Calculated properties

Compound  Space group  Functional  Remark  Result
SnAgSr  #194  PBEsol  -  ρ 6.543 g/cc; avg. NN distance r$_{NN}$ 3.009 Å; lattice constant a 4.859 Å; lattice constant c 7.801 Å; mean Sr-site bond distance (CN = 12) 3.417 Å
Mg$_{6}$TeS$_{5}$  #8  r2SCAN+D3(BJ)  doubtful  hole eff. mass (directional harmonic avg.) 0.812 mₑ